{"compound": "tetragonal ZrO2:Ti (P42/nmc, Ti at 6.25% of cations)", "system": "epitaxially strained to the (111) plane of the polar phase at -3% biaxial strain, in its own lowest-energy orientation, single Zr30Ti2O64 SQS", "method": "DFT-LDA", "remark": "the same calculation in r2SCAN+rVV10 missed its lab check; the tetragonal cell is distorted, and is tetragonal only on average", "relative energy with respect to the ferroelectric Pca2_1 film [meV per formula unit]": -44.9}
{"compound": "polar orthorhombic (Pca21) ZrO2 with Y on 6.25% of the cation sites and compensating vacancies on 1.56% of the O sites", "system": "epitaxially strained to the (001) plane of the polar phase at 0% biaxial strain, in its own lowest-energy orientation, single Zr30Y2O63 SQS", "method": "DFT-LDA", "remark": "not checked against measurements", "relative energy with respect to the ferroelectric Pca2_1 film [meV per formula unit]": 0.0}
{"compound": "Pbca-HfO2 (antipolar orthorhombic polymorph)", "system": "-2% biaxial strain relative to the polar phase's (101) plane, lowest-energy orientation for this phase", "method": "HSE06 on r²SCAN+rVV10 geometries", "remark": "not checked against measurements", "relative energy with respect to the ferroelectric Pca2_1 film [meV per formula unit]": -24.3}
{"compound": "polar orthorhombic (Pca21) HfO2 with Sr on 3.12% of the cation sites and compensating vacancies on 1.56% of the O sites", "system": "clamped to the polar phase's (111) plane at -2% biaxial strain, in its own lowest orientation, one quasi-random Hf31SrO63 cell", "method": "DFT-LDA", "remark": "not checked against measurements", "relative energy with respect to the ferroelectric Pca2_1 film [meV per formula unit]": 0.0}
{"compound": "polar orthorhombic (Pca21) ZrO2 with Al on 6.25% of the cation sites and compensating vacancies on 1.56% of the O sites", "system": "clamped to the polar phase's (111) plane at +2% biaxial strain, in its own lowest orientation, one quasi-random Zr30Al2O63 cell", "method": "GGA-PBEsol", "remark": "not checked against measurements; the polar phase is strongly distorted; the best-oriented polar phase is strongly distorted", "relative energy with respect to the ferroelectric Pca2_1 film [meV per formula unit]": 0.0}
{"compound": "polar orthorhombic (Pca21) Hf0.5Zr0.5O2 with Mg on 3.12% of the cation sites and compensating vacancies on 1.56% of the O sites", "system": "clamped to the polar phase's (111) plane at +3% biaxial strain, in its own lowest orientation, one quasi-random Zr16Hf15MgO63 cell", "method": "HSE06 on r²SCAN+rVV10 geometries", "remark": "not checked against measurements", "relative energy with respect to the ferroelectric Pca2_1 film [meV per formula unit]": 0.0}
{"compound": "Ca-doped monoclinic HfO2 (P21/c) with Ca on 3.12% of cation sites and charge-compensating vacancies on 1.56% of O sites", "system": "epitaxially strained to the (001) plane of the polar phase at +1% biaxial strain, in its own lowest-energy orientation, single Hf31CaO63 SQS", "method": "DFT-LDA", "remark": "not checked against measurements", "relative energy with respect to the ferroelectric Pca2_1 film [meV per formula unit]": -43.2}
{"compound": "antipolar o-HfO2 (Pbca) with 3.12% Ba cation substitution compensated by 1.56% vacancies on the O sublattice", "system": "epitaxially strained to the (111) plane of the polar phase at 0% biaxial strain, in its own lowest-energy orientation, single Hf31BaO63 SQS", "method": "GGA-PBEsol", "remark": "not checked against measurements", "relative energy with respect to the ferroelectric Pca2_1 film [meV per formula unit]": -16.4}